* KBC4N4 (space group I41/a): r2SCAN meta-GGA √⟨u_c²⟩ of K at 298 K 0.177 angstrom, 298 K rms displacement ⟨u_⊥c²⟩^(1/2) of potassium atoms 0.188 angstrom, √⟨u_c²⟩ of B at 298 K 0.159 angstrom, 298 K rms displacement ⟨u_⊥c²⟩^(1/2) of boron atoms 0.157 angstrom, √⟨u_c²⟩ of C at 298 K 0.172 angstrom, 298 K rms displacement ⟨u_⊥c²⟩^(1/2) of carbon atoms 0.168 angstrom
* Sr₃Ga₂S₆ (space group C2/c, monoclinic): r2SCAN meta-GGA effective LO phonon energy ħω_LO 29 meV